According to LDA, V$_{2}$GaB [P6$_{3}$/mmc, No. 194] has a density of states within about 0.2 eV of the Fermi energy of 0.367 states/eV per atom. At the r²SCAN level, RuCu$_{2}$Al$_{3}$ [P$\bar{3}$m1, No. 164] shows a density of states within about 0.2 eV of the Fermi energy of 0.291 states/eV per atom, an arithmetic mean of the Voigt and Reuss shear moduli of 73.03 GPa, an E$_{Hill}$ of 190.5 GPa, an elastic constant C$_{11}$ of 301.9 GPa, an elastic constant C$_{12}$ of 109.8 GPa and an elastic constant C$_{13}$ of 82.15 GPa. At the rSCAN level, palladium (remark: doubtful) shows a density of states within about 0.2 eV of the Fermi energy of 2.189 states/eV per atom. At the LDA level, Pb2MgSn2S5 [R-3m] shows a density of states within about 0.2 eV of the Fermi energy of 0.025 states/eV per atom. At the vdW-DF-C09 level, Ag$_{2}$Cu$_{5}$ [I4/mmm, No. 139] (Immm starting geometry) shows a density of states within about 0.2 eV of the Fermi energy of 0.294 states/eV per atom. According to TM, WTaMoNi$_{5}$ [Cm, No. 8] has a density of states within about 0.2 eV of the Fermi energy of 1.077 states/eV per atom. According to PBEsol+SOC, V$_{2}$Mn$_{4}$GeSi [P4/mmm, No. 123] has a density of states within about 0.2 eV of the Fermi energy of 0.864 states/eV per atom. According to LDA, Zr$_{3}$Ti$_{3}$CoSeS [P$\bar{6}$, No. 174] has a density of states within about 0.2 eV of the Fermi energy of 0.748 states/eV per atom. At the HSE06 level, PbSnZn2Te4 [R3m] shows a density of states within about 0.2 eV of the Fermi energy of 0.110 states/eV per atom. According to BEEF-vdW, Sn3S2SeTe3 [R3] has a density of states within about 0.2 eV of the Fermi energy of 0.351 states/eV per atom. At the OFR2 level, BaCoSn$_{3}$ [I4mm, No. 107] shows a density of states within about 0.2 eV of the Fermi energy of 0.533 states/eV per atom. At the HISS level, blue gold (AuIn$_{2}$) shows a density of states within about 0.2 eV of the Fermi energy of 0.293 states/eV per atom and an average electron speed at the Fermi level of 14.28 10⁵ m/s. At the PBEsol level, IrIn4 [Im-3m] (on the lattice of FeIn4) shows a density of states within about 0.2 eV of the Fermi energy of 0.740 states/eV per atom. At the PBEsol+SOC level, NaCl-type zinc polonide shows a density of states within about 0.2 eV of the Fermi energy of 0.482 states/eV per atom, an average electron speed at the Fermi level of 7.862 10⁵ m/s and a total energy per atom referenced to the zinc-blende (B3) structure of 101.5 meV per atom. According to HSE06, RuPd$_{5}$ [C2/m, No. 12] (+1.6% uniaxial deformation along [100]) has a density of states within about 0.2 eV of the Fermi energy of 0.721 states/eV per atom. At the PBEsol level, Au$_{5}$Zn$_{4}$Al [P4/mmm, No. 123] shows a density of states within about 0.2 eV of the Fermi energy of 0.231 states/eV per atom. According to AM05, VBiO3 [Pm-3m] (on the lattice of AlBiO3) has a density of states within about 0.2 eV of the Fermi energy of 0.486 states/eV per atom and a largest local magnetic moment (spin contribution) of 0.000 Bohr magnetons. At the PBEsol level, NiAs-type ScTe [P63/mmc] (-0.5% biaxial strain in the (10-10) plane) shows a density of states within about 0.2 eV of the Fermi energy of 0.783 states/eV per atom, an E$_{strained}$ − E$_{unstrained}$ of 0.533 meV per atom and a direction-averaged in-plane stress σ$_{ip}$ (positive for tension) of -0.624 GPa. At the LDA level, In2NBi [P3m1] (on the lattice of In2NSb) shows a density of states within about 0.2 eV of the Fermi energy of 0.375 states/eV per atom. At the HSE06 level, cobalt monoboride [I4$_{1}$/amd, No. 141] (+1% biaxial strain parallel to (001)) shows a density of states within about 0.2 eV of the Fermi energy of 0.258 states/eV per atom, an E$_{strained}$ − E$_{unstrained}$ of 2.825 meV per atom and a direction-averaged in-plane stress σ$_{ip}$ (positive for tension) of 5.942 GPa. According to HSE06+D3(BJ), Ti$_{2}$S$_{3}$Te [P3m1, No. 156] (under 4 GPa pressure) has a density of states within about 0.2 eV of the Fermi energy of 0.228 states/eV per atom. At the mBEEF level, TiCo$_{4}$Cu [F$\bar{4}$3m, No. 216] (cell parameters taken from TiCo$_{4}$Pt) (remark: doubtful) shows a density of states within about 0.2 eV of the Fermi energy of 0.921 states/eV per atom, a spin polarisation near the Fermi level of -63.47 % and a largest local magnetic moment (spin contribution) of 1.664 Bohr magnetons. According to OFR2, Sr$_{2}$TiBiSe$_{6}$ [R$\bar{3}$, No. 148] has a density of states within about 0.2 eV of the Fermi energy of 0.653 states/eV per atom. At the PBEsol level, HfTa$_{2}$CrC$_{3}$ [R3m, No. 160] shows a density of states within about 0.2 eV of the Fermi energy of 0.679 states/eV per atom, a spin polarisation near the Fermi level of -0.83 % and a largest local magnetic moment (spin contribution) of 0.247 Bohr magnetons. At the LDA level, 1T-platinum(IV) selenide [P$\bar{3}$m1, No. 164] (+1.5% biaxial strain parallel to (0001)) (remark: doubtful: it relaxed to a cell whose proportions differ from the given one's by over 8%) shows a density of states within about 0.2 eV of the Fermi energy of 0.275 states/eV per atom, an average electron speed at the Fermi level of 4.963 10⁵ m/s, an E$_{strained}$ − E$_{unstrained}$ of 5.463 meV per atom and a direction-averaged in-plane stress σ$_{ip}$ (positive for tension) of 3.102 GPa. At the r²SCAN level, Ba₂RuHgN [P4/mmm] shows a density of states within about 0.2 eV of the Fermi energy of 0.508 states/eV per atom, an arithmetic mean of the Voigt and Reuss shear moduli of 29.53 GPa, an E$_{Hill}$ of 76.35 GPa, an elastic constant C$_{11}$ of 97.48 GPa, an elastic constant C$_{12}$ of 17.36 GPa and an elastic constant C$_{13}$ of 30.61 GPa. According to PBEsol, monoclinic NbTe2 [C2/m] (+1.5% uniaxial strain along [010]) has a density of states within about 0.2 eV of the Fermi energy of 0.409 states/eV per atom, an E$_{strained}$ − E$_{unstrained}$ of 1.533 meV per atom and an axial stress under uniaxial loading (tensile positive) of 1.382 GPa. At the HSE06 level, CaCoNiGe$_{2}$ [I$\bar{4}$m2, No. 119] shows a density of states within about 0.2 eV of the Fermi energy of 0.381 states/eV per atom, a spin polarisation near the Fermi level of 1.81 % and a largest local magnetic moment (spin contribution) of 1.655 Bohr magnetons. According to LDA, Ti$_{3}$Ni$_{4}$ [I4/mmm, No. 139] has a density of states within about 0.2 eV of the Fermi energy of 1.048 states/eV per atom. According to PBEsol, La$_{4}$O$_{3}$ [I4/mmm, No. 139] has a density of states within about 0.2 eV of the Fermi energy of 0.706 states/eV per atom. At the PBEsol level, TaCo$_{3}$ [I4/mmm, No. 139] shows a density of states within about 0.2 eV of the Fermi energy of 1.232 states/eV per atom, an arithmetic mean of the Voigt and Reuss shear moduli of 136.9 GPa, an E$_{Hill}$ of 351.5 GPa, an elastic constant C$_{11}$ of 394.4 GPa, an elastic constant C$_{12}$ of 212.3 GPa and an elastic constant C$_{13}$ of 206.6 GPa. At the PBEsol level, HfMnAu$_{6}$ [C2/m, No. 12] shows a density of states within about 0.2 eV of the Fermi energy of 0.407 states/eV per atom, a spin polarisation near the Fermi level of -14.00 %, an arithmetic mean of the Voigt and Reuss shear moduli of 41.91 GPa, an E$_{Hill}$ of 116.0 GPa, a largest local magnetic moment (spin contribution) of 4.119 Bohr magnetons and a ν$_{H}$ of 0.384.